HSE12s gives a (110) slab of AuSb (Fm-3m) (film thickness 4.0 Å) (remark: doubtful: it includes the strain energy of another functional's geometry) a surface energy of 0.65 J/m2. DFT (PBEsol) predicts that a (110) slab of Zr3Fe2Rh (P4/mmm) (film thickness 9.0 Å) has a surface energy of 1.97 J/m2.